Computed values

Calculations on an O atom (bonded to 3 In and 1 Zn; 2.66 Å from the defect) at an O vacancy (charge +2; the missing O was bonded to 3 In; nearest metals In at 2.2 Å, In at 2.4 Å, In at 2.7 Å, Zn at 2.9 Å and In at 3.4 Å) in amorphous indium zinc oxide with an atomic In:Zn ratio of 5:1 with DFT (r2SCAN) (remark: not checked against measurements; a learned potential made the glass; without the cell's charged background, about 0.2 eV higher per unit of positive charge; with the core hole its sign may differ) yield an initial-state contribution to the O 1s binding energy shift from the average over O atoms in the defect-free film of 0.41 eV and an O 1s binding energy shift in the initial-state approximation, relative to the same atom without the defect of 0.37 eV. Calculations on a Ga atom (neighbours O at 1.76, 1.76 and 1.79 Å; nearest metal Zn at 2.90 Å; 2.37 Å from the defect) at an O vacancy (charge +2; the missing O was bonded to 2 In and 2 Ga; nearest metals Ga at 2.4 Å, In at 2.5 Å, Ga at 2.6 Å, In at 2.9 Å and In at 3.6 Å) in amorphous phase of In-Ga-Zn-O with 2:3:1 cation stoichiometry with r2SCAN ΔSCF (remark: not checked against measurements; a learned potential made the glass; without the cell's charged background, about 0.2 eV higher per unit of positive charge) yield a XPS chemical shift ΔEb of the Ga 2p level relative to its mean in the defect-free film of 0.72 eV. With HSE06 on r2SCAN geometries, we obtain for an O atom (bonded to 2 Ga and 1 Zn; 3.44 Å from the defect) at interstitial H (charge -1; as a hydroxyl; nearest metals Ga at 2.4 Å, Zn at 2.4 Å, Ga at 2.5 Å, Ga at 2.5 Å and In at 2.8 Å) in amorphous phase of In-Ga-Zn-O with 1:4:1 cation stoichiometry (remark: such values missed their lab check; a learned potential made the glass; metals trap two of the electrons, and in HSE06 such forms are almost never as stable as charge +1) a ¹⁷O QCC (C_Q) of 5.37 MHz. Calculations on Ag on Si's site in alpha-quartz SiO2 [P3221] (charge +1, spin 1, about C1 symmetry, nucleus: O with 2 Si at 1.60 to 1.62 Å, 5.35 Å from the atom with the most spin) with r2SCAN on HSE06 geometries (remark: a lower, rearranged state exists; may be spin-contaminated) yield an electric quadrupole interaction constant eQV_zz/h of O-17 of -4.84 MHz and a Voronoi atomic spin population ρ of 0.063 electrons. With hybrid DFT (HSE06), we obtain for the F_O–Ti_Hf pair in monoclinic HfO2 [No. 14] (charge 0, spin 1/2, on the O site with 3 Hf at a mean 2.08 Å, about C1 symmetry, nucleus: Hf with 7 O at 2.06 to 2.26 Å, 3.33 Å from the atom with the most spin) (remark: hardly checked against measurements for such a metal; the isotropic part lacks core polarization) a principal component of A(¹⁷⁷Hf) with the smallest absolute value of 8.12 MHz, a principal component of A(¹⁷⁷Hf) with the second-largest magnitude of 8.58 MHz and a largest-magnitude principal value of the ¹⁷⁷Hf hyperfine tensor of 9.09 MHz. With RPBE on rescaled rev-vdW-DF2 geometries, we obtain for the Ta_Mo defect 2.5 Å below the Mo(111) surface (remark: the same calculation in rev-vdW-DF2 missed its lab check on pure metals) a reaction energy ΔE for host + Ta(s) → Ta-substituted host + Mo(s) of -0.30 eV and a seg. energy (ref. like site at depth 5.2 Å, negative favors this site) of 0.06 eV. Calculations on reacted AlMe2(OiPr) (split into C4H10AlO (on Ga and N) and CH3 (on Ga)) on bare (10-10) face of GaN (coverage 1.01 per nm²) with r2SCAN on r2SCAN+rVV10 geometries (remark: other products may be lower) yield a ΔE_vac (adsorbate-covered minus adsorbate-free surface) of -0.57 eV. Calculations on the reaction Al(CH3)3* → Al(CH3)2* + CH3* on Al-terminated RuAl(100) precovered with 2.5 Me-amd per nm² (1.61 nm² cell, Me-amd: N,N'-dimethylacetamidinate) with harmonic transition-state theory on optB88-vdW//rev-vdW-DF2 (remark: the same calculation in rev-vdW-DF2 missed its lab check on clean surfaces' barriers; the layer rearranges into a higher form than its reference, and a lower one may exist; any barrier to entering the layer is left out) yield a log10(reaction probability per collision from the gas) at 300 °C, site blocking by the layer ignored of -5.6. With DD-r2SCAN, we obtain for the point defect Co_Hf in HfSiO4 [No. 141] (in its lowest form at each charge) (remark: the supercell may bias an open shell's anisotropy; not checked against measurements) a formation energy sensitivity to equibiaxial tensile strain in the (001) plane for the defect with charge 0, ∂E_form/∂ε of 127 meV/%, a lowest slope of formation energy vs. tensile strain among defect orientations, uniaxial stress along [100], charge 0 of 30 meV/% and a maximum ∂E_form/∂ε over orientations, uniaxial tension along [100] with lateral relaxation, charge state 0 of 90 meV/%. Calculations on a CsCl-type NiAl bicrystal with Cu-for-Al substitution at its Σ5 (210)[001] symmetric tilt boundary (1.36 solute atoms per nm²) with PBEsol + Landauer transport (remark: the same calculation in r2SCAN missed its lab check on pure metals' clean boundaries; may not be converged) yield a solute-induced increase in specific grain boundary resistance of 0.040 fΩ m², an area-specific resistance of 0.823 fΩ m², a mean electron reflectivity of 45.7 % and a Landauer–Büttiker conductance per unit area of 0.5555 ×10¹⁵ S/m². Calculations on the gas-phase protolysis Si(CH3)3(NH2) + NH3 → Si(CH3)2(NH2)2 + CH4 with r2SCAN-D4//ωB97X-D3(BJ) yield a 298 K reaction enthalpy of -68.3 kJ/mol. With DFT (PBEsol), we obtain for Zn randomly substituted for Rh in Rh [No. 225] (12.0 per 100 lattice sites) a d_min(Zn–Zn) of 2.65 angstrom, a d_min(Zn–Rh) of 2.64 angstrom and a d_min(Rh–Rh) of 2.62 angstrom. Calculations on an excess sulfur atom in a-WN (in one cell, at the highest saddle of the easiest endless path, with nearby atoms N 1.62, W 2.19, W 2.19, W 2.73 Å away) with DFT (r2SCAN) (remark: a learned potential made the glass; no mode is imaginary here, as the unstable one also moves the host) yield a lowest of the three local vibrational mode (LVM) frequencies of S in the frozen host of 161 1/cm, a middle of the three S normal-mode frequencies in a rigid host of 413 1/cm and a vibration frequency of the stiffest of the three sulfur modes in a static host of 634 1/cm. With hybrid DFT (HSE06), we obtain for La on Al's site next to interstitial O in α-Al2O3 [R-3c] (charge +2, spin 1, about C1 symmetry, nucleus: O with 1 O at 1.32 Å, 2 Al at 1.88 to 2.11 Å and 1 La at 2.60 Å, 5.15 Å from the atom with the most spin) a PAW-sphere p spin population of the atom of 0.244 electrons. Calculations on an O atom (bonded to 1 In, 1 Ga and 1 Zn; 2.51 Å from the defect) at interstitial H (charge +1; as a hydroxyl; nearest metals Zn at 2.4 Å, Zn at 2.5 Å, Zn at 2.7 Å, Zn at 2.8 Å and Ga at 3.1 Å) in amorphous phase of In-Ga-Zn-O with 3:1:2 cation stoichiometry with HSE06 on r2SCAN geometries (remark: such values missed their lab check; a learned potential made the glass) yield a ¹⁷O QCC (C_Q) of 5.04 MHz. Calculations on the band of the Ga-O stretch of OH bonded to Ga (one mode per cell) at the reacting site before the step O-SiH3* + H2O → O-SiH2(OH)* + H2 (earlier: SiH3(NiPr2) binds at O-H and loses NiPr2 as HNiPr2) on amorphous InGaZnO4 with 6.9 OH per nm² (1.2 nm² cell) with rev-vdW-DF2 (remark: one small patch, and a learned potential made the glass) yield an avg. bond length (stretching bonds) of 1.837 angstrom.